Simulation summary

[optB88-vdW//rev-vdW-DF2] the reaction MoBr* → Mo* + Br* on Mo/Si-terminated tetragonal MoSi2(110) (remark: this method puts whole depositions too far uphill): reaction energy (each species adsorbed separately) = 0.63 eV
[optB88-vdW//rev-vdW-DF2] reaction HfCp2(NH)Cl2* → HfCp2(NH)Cl* + Cl* on Hf/N-terminated HfN(100) (remark: this method puts whole depositions too far uphill): reaction energy (each species adsorbed separately) = -0.72 eV
[r2SCAN+rVV10//rev-vdW-DF2] the reaction Ru(CH3C(CH)C(CH2)CH3)(CO)3* → Ru(CO)3* + CH3C(CH)C(CH2)CH3* on Al/Ru-terminated RuAl(110) (remark: this method puts whole depositions too far uphill; the slab's lower magnetic state isn't used): reaction energy (each species adsorbed separately) = -0.55 eV
[r2SCAN+rVV10] clean wurtzite ZnO(10-10) surface, reaction SiH3* → SiH2* + H* (further dissociation; following SiH3(NiPr2) → SiH3* + NiPr2*; the grafted Si is bonded to one O of the surface), 1.34 nm² slab cell (remark: not checked against measurements): reaction energy = -0.37 eV, reaction energy (to the product, at the best site found) = -0.55 eV